Simulation summary

compound  space group  functional  result  measured
ordered Mg0.5Zn0.5Se  R3m  DFT-PBEsol  lattice constant a 4.084 Å; lattice constant c 20.14 Å; density 4.242 g/cm³; mean distance to the nearest neighbour 2.473 Å; shortest distance between two atoms 2.441 Å  -
simple cubic Bi  Pm-3m  DFT-r2SCAN  lattice constant a 3.252 Å; density 10.09 g/cm³; mean distance to the nearest neighbour 3.252 Å; mean distance from Bi to its 6 nearest neighbours 3.252 Å  Bi (R-3m): density = 9747 kg/m³